First-principles data

Within a collision-limit estimate on r2SCAN-D4//PBE0-D3(BJ) with Lindemann falloff, the gas-phase reaction Al(N(CH3)2)Br2 → AlBr2 + N(CH3)2 (remark: not checked against measurements) is found to have a log10 of an upper bound on the rate constant in s⁻¹ (300 °C, in 100 Pa of N2) of -12.2. Within r2SCAN-D4/SMD//B3LYP-D4, the wet chemical oxidation of the Si-Ge bond in SiGe (cluster model SiHF2-GeH3) by HO2⁻ in water (microsolvated by 3 additional H2O, c(etchant) = 1 mol/L, oxidation in multiple steps) (remark: this method missed its lab check; ωB97M-V's barriers for Ge and SiGe are far above those from measured etch rates) is found to have a Gibbs energy barrier at 25 °C (largest rise from the reactants or any minimum reached first) of 22.7 kJ/mol and a log10 of the Eyring rate per bond in s⁻¹ (25 °C, 1 mol/L of etchant) of 8.8. the gas-phase oxidative addition RuCl2(CO)2 + HCl → RuHCl3(CO)2 was studied in PW6B95-D3(BJ)//ωB97X-D3(BJ) (remark: the same calculation in ωB97M-V missed its lab check on activation energies), where its activation enthalpy at 298 K (from separated reactants, singlet path) equals 69.7 kJ/mol. the gas-phase dissociation As(tBu)Cl2⁻ → As(tBu)Cl + Cl⁻ was studied in ωB97M-V//ωB97X-D3(BJ) (remark: not checked against measurements), where its dissociation energy at 0 K equals 1.02 eV. the gas-phase dissociation MoCp(OH)⁻ → Mo(OH) + Cp⁻ was studied in ωB97M-V//ωB97X-D3(BJ) (remark: not checked against measurements), where its dissociation energy at 0 K equals 2.64 eV. Within ωB97M-V/SMD//B3LYP-D4 with 12 explicit outer waters, the aqueous [MoOCl(OH)2(H2O)2] complex (spin-1/2 octahedral complex) is found to have a total intrinsic atomic orbital charge on the outer waters of 0.17 e. Hf-site Re in monoclinic hafnium oxide (space group P21/c, no. 14) (spin magnetic moments of 0 and 1 μB in charge states -3 and -4, respectively, metastable in charge state -3) was studied in HSE (remark: one charge is never the lowest (negative U); a lower electronic state was found; such barriers missed their lab check, and real ones can be far lower), where its classical capture barrier from the configuration-coordinate curves (electron capture at charge -3) equals 0.04 eV and its Marcus capture barrier (electron capture at charge -3) equals 0.04 eV. Within scalar-relativistic r2SCAN, a neutral O atom interacting with a neutral Ni atom in vacuum (most stable electronic state found, E = 0 for the dissociated atoms) (remark: not checked against measurements) is found to have an interaction energy (0.9 Å apart) of 39.52 eV, an interaction energy (1 Å apart) of 21.00 eV, an interaction energy (1.1 Å apart) of 9.541 eV, an interaction energy (1.2 Å apart) of 2.669 eV, an interaction energy (1.3 Å apart) of -1.237 eV and an interaction energy (1.4 Å apart) of -3.277 eV. An interstitial H atom next to an interstitial F atom in bixbyite indium oxide (charge +1, spin 1/2, about C1 symmetry, nucleus: O with 4 In at 2.09 to 2.40 Å, 2.45 Å from the atom with the most spin) was studied in PBEsol on HSE06 geometries (remark: the defect's images may have set the spin's place), where its isotropic ¹⁷O hyperfine coupling a equals -14.4 MHz, its axial ¹⁷O hyperfine coupling b (A∥ = a + 2b) equals -47.7 MHz, its quadrupole coupling eQVzz/h of ¹⁷O equals -4.48 MHz and its net spin on the atom (in its Voronoi cell) equals 0.306 electrons. the reaction PH2(CF3)(g) → PH(CF3)(g) + H(g) was studied in CCSD(T)//ωB97X-D3(BJ) (remark: not checked against measurements), where its bond dissociation energy at 0 K equals 3.50 eV. Within ωB97M-V//r2SCAN+rVV10, the reaction O-H* + Si3H8 → O-SiH(SiH3)2* + H2 on amorphous Si2N2O with 1.7 NH2, 3.4 OH and 3.4 NH per nm² (1.18 nm² cell) (remark: r2SCAN+rVV10 missed its lab check on barriers; its edge-sharing tetrahedra may be unusually reactive; one patch of a glass that a learned potential made; the slab has a lower form) is found to have an activation barrier (from the adsorbed state) of 1.61 eV and a transition-state energy (relative to the separated reactants) of 0.92 eV. the reaction Ru(C2H5)Cp(CO)2* + O* → Ru(cyclo[CCHCHCHCH])(C2H5)(CO)2* + OH* on Ru(10-11) was studied in harmonic transition-state theory on optB88-vdW//rev-vdW-DF2 (remark: the same calculation in rev-vdW-DF2 missed its lab check on barriers; a lower minimum lies just before the saddle), where its log10 of the forward rate constant in s⁻¹ (200 °C, per site at unit coverages) equals 6.2, its log10 of the forward rate constant in s⁻¹ (300 °C, per site at unit coverages) equals 7.4 and its log10 of the forward rate constant in s⁻¹ (400 °C, per site at unit coverages) equals 8.3. An O atom (bonded to 2 In and 2 Zn at 1.93 to 2.24 Å) in amorphous multicomponent oxide with In, Ga and Zn cations in a mole ratio of 4:2:3 (non-defective cell, melt-quench realization 2) was studied in HSE06 on r2SCAN geometries (remark: such values missed their lab check; a learned potential made the glass; the sign means little, as η is near 1), where its quadrupole coupling C_Q of ¹⁷O equals -2.18 MHz. the L12-Al3Sc(111)/N (8.1 nm⁻²)/L12-Al3Sc(111) stack (sequence from the lowest layer up, close-packed rows parallel, top and bottom leads aligned) was studied in RPBE (remark: the same calculation in r2SCAN missed its lab check; an idealized interface; the parted faces rebuild; a lower structure may exist), where its work of separation (at the weakest cut) equals 1.91 J/m². Within HSE06 on r2SCAN geometries, an O atom (bonded to 2 In and 1 Ga; to 2 In and 2 Ga without the defect; 3.28 Å from the defect) at an O vacancy holding one H (charge +1; as H on metal; the missing O was bonded to 1 Ga and 3 Zn; nearest metals Zn at 1.8 Å, Zn at 1.9 Å, Zn at 2.6 Å, Ga at 3.0 Å and In at 3.4 Å) in InGaZnO4 with an amorphous structure (remark: such values missed their lab check; a learned potential made the glass) is found to have a quadrupole coupling C_Q of ¹⁷O of 4.49 MHz. Within LDA on r2SCAN+rVV10 geometries, La in place of Zr at the 180° domain wall on (100) in polar orthorhombic (Pca21) ZrO2 (with the tetragonal pattern reversed and the polar layers in register, charge -1, defect at (0, 0, 0) of the non-polar parent's cell, one defect per 51 Å² of wall, wall moving with oxygen crossing the cation plane) (remark: not checked against measurements; uncorrected for its images' field, which can attract the wall) is found to have a barrier for the wall to step through the defect (easier direction) of 0.017 eV, a barrier for the wall to step through the defect (harder direction) of 0.226 eV, a highest overall climb for the wall to pass the defect (easier direction) of 0.462 eV and a highest overall climb for the wall to pass the defect (harder direction) of 0.519 eV.